Simulation summary

diamond-cubic germanium, Zn interstitial defect, at the measured lattice, charge +1, spin 1/2, about Td symmetry, nucleus: Ge with 4 Ge at 2.44 to 2.45 Å, 10.11 Å from the atom with the most spin, mean of 12 alike
functional: HSE
remark: probably depends on the cell's size; the isotropic part lacks core polarization
smallest-magnitude principal value of the ⁷³Ge hyperfine tensor: -2.55 MHz
⁷³Ge principal hyperfine coupling constant of intermediate magnitude: -2.61 MHz
principal ⁷³Ge HFCC of greatest magnitude: -2.94 MHz

Ta2AlC in P6_3/mmc, Pd dopant on a Ta site
functional: PBEsol on r2SCAN geometries
remark: not checked against measurements
Pd impurity formation energy, referenced to bulk Pd and bulk Ta: 1.97 eV

HfO2 in Pca21, N on O's site next to Ta on Hf's site, charge +1, spin 1/2, on the O site with 3 Hf at a mean 2.10 Å, about C1 symmetry, nucleus: Hf with 6 O at 2.03 to 2.24 Å and 1 N at 2.26 Å, 2.26 Å from the atom with the most spin
functional: PBEsol on HSE06 geometries
remark: the electron may be partly the host's own
N↑ − N↓ in the atom's Voronoi cell: -0.005 electrons

CH2CH* → CH2C* + H* on the Al-terminated Ni2Al3(10-11) surface
functional: optB88-vdW//rev-vdW-DF2
remark: not checked against measurements
ΔE of reaction with adsorbates at infinite separation: -0.32 eV

equilibrium in water between reactants [WO2(C2O4)(OH)(H2O)]⁻ + C2H2O4 and products [WO2(C2HO4)(C2O4)(H2O)]⁻ + H2O, ligand, in any protonation state: oxalate
functional: LC-ωPBE-D3(BJ)/SMD//B3LYP-D4 with no outer waters
remark: not checked against measurements, and ωB97M-V/SMD's mean absolute error on binding constants is 9.3 log units
log K at 25 °C: -2.4

CHCC* → CCC* + H* on the Si-terminated Mo5Si3(110) surface
functional: harmonic transition-state theory on rev-vdW-DF2
remark: this method missed its lab check on barriers
base-10 logarithm of the forward reaction rate constant in s⁻¹ at 200 °C: 2.9
base-10 logarithm of the forward reaction rate constant in s⁻¹ at 300 °C: 4.7
base-10 logarithm of the forward reaction rate constant in s⁻¹ at 400 °C: 6.0
log10(k_rev/s⁻¹) at 300 °C, per site at unit coverages: 3.4

non-crystalline In–Ga–Zn oxide with [In]:[Ga]:[Zn] = 3:1:2, O atom (of a hydroxyl; neighbours Ga at 1.86 Å (which has 5 O), In at 2.11 Å (6 O); H at 1.015 Å; 1.01 Å from the defect) at interstitial H (charge +1; as a hydroxyl; nearest metals Ga at 2.3 Å, In at 2.7 Å, In at 2.7 Å, In at 2.9 Å and In at 2.9 Å)
functional: r2SCAN ΔSCF
remark: a learned potential made the glass; includes a lasting rearrangement of the glass; without the cell's charged background, about 0.2 eV higher per unit of positive charge
EB(O 1s) − ⟨EB(O 1s, defect-free film)⟩: 0.77 eV

unsupported (100) thin film of fluorite-structured CeO2 (Fm-3m) with 6 cation layers, HF adsorbed on both faces, 3 per 29 Å² on each
functional: r2SCAN+rVV10
remark: not checked against measurements; some molecules are loosely bound and turn easily; sensitive to the arrangement of H
vacuum-level difference ΔE_vac between the two sides (absolute value): 0.00 eV
ionisation potential shift relative to the clean slab (measured from the bulk valence band maximum, averaged over the two faces): 0.12 eV